{"compound": "gas-phase dissociative electron attachment e⁻ + BMe2(iPr) → BMe2 + iPr⁻", "method": "PBE0-D3(BJ)//ωB97X-D3(BJ)", "remark": "not checked against measurements", "thermochemical threshold energy at 0 K [eV]": 4.29}
{"compound": "gas-phase dissociative ionization e⁻ + HfI(NMe2)3 → Hf(NMe2)3⁺ + I + 2 e⁻", "method": "r2SCAN-D4//ωB97X-D3(BJ)", "remark": "not checked against measurements", "thermochemical threshold energy at 0 K [eV]": 9.49}
{"compound": "dissociative electron attachment to gas-phase GaHBr yielding GaBr⁻ + H", "method": "r2SCAN-D4//ωB97X-D3(BJ)", "remark": "not checked against measurements", "thermochemical threshold energy at 0 K [eV]": 0.71}
{"compound": "the gas-phase dissociative ionization e⁻ + MoCpMe(CO) → MoCp(CO)⁺ + CH3 + 2 e⁻", "method": "r2SCAN-D4//ωB97X-D3(BJ)", "remark": "not checked against measurements; a ground state's spin is unsure", "thermochemical threshold energy at 0 K [eV]": 8.83}
{"compound": "gas-phase EI fragmentation RhHCl2 + e⁻ → [RhHCl]⁺ (rearrangement ion) + Cl + 2e⁻", "method": "B2GP-PLYP-D3(BJ)//ωB97X-D3(BJ)", "remark": "not checked against measurements; a ground state's spin is unsure", "thermochemical threshold energy at 0 K [eV]": 10.81}
{"compound": "gas-phase dissociative ionization e⁻ + InMe2(NSi2H6) → InMe2 + NSi2H6⁺ (rearranged) + 2 e⁻", "method": "CCSD(T)//ωB97X-D3(BJ)", "remark": "not checked against measurements", "thermochemical threshold energy at 0 K [eV]": 9.58}
{"compound": "gas-phase DEA channel InCl(NH2)2 + e⁻ → InCl(NH2)⁻ + NH2", "method": "ωB97M-V//ωB97X-D3(BJ)", "remark": "not checked against measurements", "thermochemical threshold energy at 0 K [eV]": 0.45}
{"compound": "gas-phase dissociative ionization e⁻ + ZnMe(NEtMe) → ZnMe⁺ + NEtMe + 2 e⁻", "method": "B2GP-PLYP-D3(BJ)//ωB97X-D3(BJ)", "remark": "not checked against measurements", "thermochemical threshold energy at 0 K [eV]": 10.26}